With r2SCAN+rVV10//rev-vdW-DF2, we obtain for the reaction CH3CH2I* → CH3CHI* + H* on Ru(0001) precovered with 1.3 PhEt per nm² (1.59 nm² cell, PhEt: ethylbenzene) (remark: the same calculation in rev-vdW-DF2 missed its lab check on clean surfaces' barriers; further bonds break past the saddle; the top lies below the separated reactants or products) a barrier height from the adsorbed reactant to the transition state of 0.92 eV. With r2SCAN+rVV10//rev-vdW-DF2, we obtain for the reaction Ir(Me-amd)(CO)2* → Ir(CO)2* + Me-amd* on Ir(111) precovered with 7.4 Si per nm² (1.61 nm² cell, Me-amd: N,N'-dimethylacetamidinate) (remark: the same calculation in rev-vdW-DF2 missed its lab check on clean surfaces' barriers; the surface itself rearranges; the barrier may be far too high, as the path may not begin at the reactant's lowest pose; the path may rise further; only an estimate, as no saddle converged) a barrier height from the adsorbed reactant to the transition state of 1.56 eV. With r2SCAN+rVV10//rev-vdW-DF2, we obtain for the reaction Rh(acac)3* → Rh(CH3C(O)CHC(CH2)O)(acac)2* + H* on Rh(211) precovered with 5.6 NH per nm² (1.78 nm² cell, acac: acetylacetonate) (remark: the same calculation in rev-vdW-DF2 missed its lab check on clean surfaces' barriers; the slab's lower magnetic state isn't used) a barrier height from the adsorbed reactant to the transition state of 0.56 eV. Calculations on the reaction MoOF4* → MoF4* + O* on Mo(110) precovered with 3.6 C2H5 per nm² (1.12 nm² cell) with RPBE//rev-vdW-DF2 (remark: the layer rearranges into a higher form than its reference, and a lower one may exist; it may split as it lands) yield a barrier height from the adsorbed reactant to the transition state of 0.14 eV. With RPBE//rev-vdW-DF2, we obtain for H atom transfer from adsorbed CH₃CCHCCH₃ to the Al-terminated Ni₂Al₃(10-11) surface, leaving CH₃CCHCCH₂* a barrier height from the adsorbed reactant to the transition state of 1.04 eV. Calculations on the reaction Al(C2H5)2(EtCp)* → Al(C2H5)2* + (EtCp)* on Al/Ru-terminated RuAl(110) with rev-vdW-DF2 (remark: this method missed its lab check; an adsorbate's ring lies on the surface, and has nearly left its metal) yield a barrier height from the adsorbed reactant to the transition state of 0.16 eV. Calculations on the reaction SiBr₂N(CH₃)₂* → N(CH₃)₂* + SiBr₂* on Mo/Si-terminated tetragonal MoSi₂(110) with r2SCAN+rVV10//rev-vdW-DF2 (remark: the same calculation in rev-vdW-DF2 missed its lab check) yield a barrier height from the adsorbed reactant to the transition state of 1.35 eV. With rev-vdW-DF2, we obtain for the SiCl₃OCH(CH₂N(CH₃)₂)(CH₃)* → SiCl₂OCH(CH₂N(CH₃)₂)(CH₃)* + Cl* step on NiSi(010) (Ni/Si termination, axes b < a < c) (remark: this method missed its lab check; the surface itself rearranges; it probably has a faster way to split; DFT didn't follow the whole path) a barrier height from the adsorbed reactant to the transition state of 0.65 eV and a saddle-point energy with respect to the gaseous reactant of -0.77 eV.